Calculated properties

We ran dielectric-dependent PBE0 on the interface between Zr₀.₈Ba₀.₂O₁.₈ and GaN (remark: a learned potential made the glass) and found that its theoretical insulator gap is 5.974 eV.
We ran dielectric-dependent PBE0 on the interface between B₀.₇La₀.₃O₁.₅ and 4H-SiC (remark: a learned potential made the glass) and found that its theoretical insulator gap is 7.595 eV.
We ran dielectric-dependent PBE0 on the interface between Ga₀.₇Ti₀.₃ON₀.₄₃ and MoS₂ monolayer (remark: a learned potential made the glass; this method failed its lab check) and found that its theoretical insulator gap is 4.159 eV.
We ran dielectric-dependent PBE0 on the interface between Y₀.₇Ti₀.₃O₁.₆₅ and 4H-SiC (remark: a learned potential made the glass) and found that its theoretical insulator gap is 5.525 eV.
We ran dielectric-dependent PBE0 on the interface between Si₀.₉Dy₀.₁O₁.₉₅ and WS₂ monolayer (remark: a learned potential made the glass; this method failed its lab check; 4f levels left out) and found that its theoretical insulator gap is 8.868 eV.
When amorphous Ge1O1.45N0.36 on GaN is calculated with dielectric-dependent PBE0 (remark: a learned potential made the glass), the theoretical insulator gap is 4.926 eV.
When amorphous Nb0.6Hf0.4O1.97N0.22 on GaN is calculated with dielectric-dependent PBE0 (remark: a learned potential made the glass), the theoretical insulator gap is 4.309 eV.
We ran dielectric-dependent PBE0 on the interface between Zr₀.₆Ti₀.₄O₁.₂₂N₀.₅₂ and GaN (remark: a learned potential made the glass) and found that its theoretical insulator gap is 3.588 eV.
We ran dielectric-dependent PBE0 on the interface between Ba₀.₅Zr₀.₅O₁.₂₉N₀.₁₄ and 4H-SiC (remark: a learned potential made the glass) and found that its theoretical insulator gap is 4.475 eV.
We ran dielectric-dependent PBE0 on amorphous Ta0.6Sc0.4O2.1 on monolayer MoS2 (remark: a learned potential made the glass; this method failed its lab check) and found that its theoretical insulator gap is 5.886 eV.
When the interface between Dy₀.₇Hf₀.₃O₁.₆₅ and GaN is calculated with dielectric-dependent PBE0 (remark: a learned potential made the glass; 4f levels left out), the theoretical insulator gap is 5.870 eV.
We ran dielectric-dependent PBE0 on the interface between ScN₀.₃₉O₀.₉₁ and Ge (remark: a learned potential made the glass; this method failed its lab check) and found that its theoretical insulator gap is 3.968 eV.
We ran dielectric-dependent PBE0 on the interface between Nb₀.₈Si₀.₂O₁.₇₅N₀.₄₄ and 4H-SiC (remark: a learned potential made the glass) and found that its theoretical insulator gap is 4.023 eV.
When amorphous Ta0.7La0.3O1.6N0.4 on GaN is calculated with dielectric-dependent PBE0 (remark: a learned potential made the glass), the theoretical insulator gap is 4.247 eV.
When amorphous Ta1O1.82N0.45 on Ge is calculated with dielectric-dependent PBE0 (remark: a learned potential made the glass; this method failed its lab check), the theoretical insulator gap is 4.176 eV.
We ran dielectric-dependent PBE0 on the interface between Er₀.₆Ga₀.₄O₁.₅ and GaN (remark: a learned potential made the glass; 4f levels left out) and found that its theoretical insulator gap is 5.429 eV.